RuPt4Pd (space group P4/mmm), neutral Pd vacancy, 54-atom cell by r²SCAN => electronic density of states near the Fermi level (within about 0.4 eV) 1.230 states/eV per atom
ZrS (space group P4/nmm, tetragonal) by LDA => electronic density of states near the Fermi level (within about 0.4 eV) 0.629 states/eV per atom
TaCr2 (space group Fd-3m, cubic), Mo dopant on a Ta site (Mo_Ta), 1 in 8 by MS-B86bl => electronic density of states near the Fermi level (within about 0.4 eV) 1.034 states/eV per atom
Fe2Pd3Ni3 (space group Pmmm, orthorhombic), neutral O interstitial defect (O_i), 32-atom cell by r²SCAN => electronic density of states near the Fermi level (within about 0.4 eV) 0.664 states/eV per atom, spin polarization near the Fermi level -62.56 %, net spin magnetization integrated over the cell 40.19 Bohr magnetons, maximum local spin moment 3.411 Bohr magnetons
V5Au (space group Cmmm, orthorhombic) by MGGAC => electronic density of states near the Fermi level (within about 0.4 eV) 0.957 states/eV per atom
Mo4Pt3Ag (space group Cmm2), neutral N interstitial, 32-atom cell by HSE06 => electronic density of states near the Fermi level (within about 0.4 eV) 0.442 states/eV per atom
La2AgCu3Al4 (space group P-4m2, tetragonal), Au dopant on an Ag site (Au_Ag), 1 in 4 by HISS => electronic density of states near the Fermi level (within about 0.4 eV) 0.497 states/eV per atom
ordered Sn0.4Ge0.6 (space group C2, monoclinic), Bi dopant on a Sn site (Bi_Sn) (next to 2 Ge and 2 Sn), 1 in 12 by HSE06 => electronic density of states near the Fermi level (within about 0.4 eV) 0.132 states/eV per atom
NbWS3Se, Br dopant on a Se site (Br_Se) in a sheet, 1 in 6 by HSEsol+SOC => electronic density of states near the Fermi level (within about 0.4 eV) 0.253 states/eV per atom
VNi7 (space group Fm-3m, cubic), neutral vanadium-on-Ni antisite (next to 12 Ni), 32-atom cell by r2SCAN+rVV10 => electronic density of states near the Fermi level (within about 0.4 eV) 1.042 states/eV per atom, spin polarization near the Fermi level -36.72 %, net spin magnetization integrated over the cell 4.47 Bohr magnetons, maximum local spin moment 0.815 Bohr magnetons
PdAg (space group P-6m2) by HSE06 => electronic density of states near the Fermi level (within about 0.4 eV) 0.337 states/eV per atom
Au5Ag4In6 (space group Cm, monoclinic), Zn dopant on an In site (Zn_In) (site 1 of 6), 1 in 18 by HSE06 => electronic density of states near the Fermi level (within about 0.4 eV) 0.313 states/eV per atom
Co3PtNi2Cu2Al8 (space group I4mm) by GAM => electronic density of states near the Fermi level (within about 0.4 eV) 0.357 states/eV per atom, spin polarization near the Fermi level 5.49 %, maximum local spin moment 0.888 Bohr magnetons
CaLaTi2O6 (space group R32, rhombohedral) by PBEsol+U => electronic density of states near the Fermi level (within about 0.4 eV) 0.307 states/eV per atom
ScNi4Ga (space group F-43m, cubic), Au dopant on a Ni site (Au_Ni), 1 in 16 by OFR2 => electronic density of states near the Fermi level (within about 0.4 eV) 0.774 states/eV per atom
SrMg6Ga2 (space group P4/mmm, tetragonal), In dopant on a Mg site (In_Mg) (site 1 of 3), 1 in 24 by r2SCAN+rVV10 => electronic density of states near the Fermi level (within about 0.4 eV) 0.357 states/eV per atom